First-principles data

With HSE, we obtain for a gallium substitutional on aluminum next to a lanthanum substitutional on aluminum in alpha-Al<sub>2</sub>O<sub>3</sub> (charge -1, spin 1/2, about C1 symmetry, nucleus: Ga with 5 O at 1.98 to 2.26 Å, part of the defect and with the most spin) (remark: this charge is never the stable one; the isotropic part lacks core polarization) an isotropic hyperfine parameter a(⁶⁹Ga) of 8632 MHz and a b(⁶⁹Ga) (axial hf term, A∥ = a + 2b) of 10.6 MHz.
Calculations on an extra Ir atom in amorphous AlN (charge +1, mean over cells' lowest sites) with r²SCAN (remark: this method missed its lab check; a learned potential made the glass) yield a separation of the iridium atom from its closest neighbor of 2.00 Å.